Computed values

[LAK] primitive mixed CuAu copper zinc tin selenide: N(E) within ~0.4 eV of E_F = 0.168 states/eV per atom